First-principles data

Q: What does MACE-MPA-0 (machine-learned potential) give for a (10-10) slab of CoAl<sub>5</sub> (space group P-3m1, #164) (thickness t = 7.3 Å)?
A: The surface energy is 1.07 J/m2.

Q: What does BEEF-vdW give for Pb at the Nb position (Pb<sub>Nb</sub>) in B-diniobium pentoxide (1 in every 8 substituted)?
A: The net spin moment of the cell is 0.999 μB and the largest spin moment on one atom is 0.464 μB.

Task: estimate the DFT-r2SCAN result for a neutral Ti vacancy (V<sub>Ti</sub>) (next to 12 Fe and 4 Ti) in Ti<sub>3</sub>Fe<sub>8</sub>Pt (space group P3m1, #156) (36-atom host supercell, chemical potentials taken from the elemental phases) (remark: doubtful).
Answer: formation energy 3.86 eV

Q: What does DFT-PBEsol give for a (100) slab of PdAg<sub>2</sub>F<sub>5</sub> (space group C2/c, #15) (thickness t = 10.0 Å)?
A: The theoretical band gap is 0.00 eV.

Q: What does DFT-HSE06 give for the (100) surface of BiPO4 (space group Cmcm) (10.5 Å film)?
A: The ionization energy is 8.26 eV.

Task: estimate the DFT-PBEsol result for Zr<sub>2</sub>NbAg (space group P4/mmm, #123).
Answer: lowest optical phonon at the zone centre (negative if imaginary) 117.5 cm⁻¹

Q: What does EAM (force field) give for FeCuPt<sub>3</sub>Pd<sub>4</sub> (space group Fmm2, #42)?
A: The shear modulus (Hill average) is 65.11 GPa, the Young's modulus (Hill average) is 178.7 GPa, the highest zone-centre vibration of the computed cell is 213.1 cm⁻¹, the energy of mixing from FePt4Pd4 and FeCu4Pd4 in the I4/mmm structure is -20.24 meV/atom, the Poisson's ratio (Hill average) is 0.372 and the longitudinal speed of sound in a polycrystal is 4.625 km/s.

Task: estimate the DFT-PBEsol result for a (11-20) slab of Ni<sub>3</sub>Si<sub>4</sub> (space group R-3m, #166) (thickness t = 5.4 Å).
Answer: surface energy 1.82 J/m2